DFT results

Calculations on HfCp(NMe2)3 adsorbed on bare Mo(110) (coverage 0.89 per nm², intact) with rev-vdW-DF2 (remark: partly dissociated, with a bond stretched by over 18%) yield a shortest bond from adsorbate Hf to surface Mo of 3.04 Å.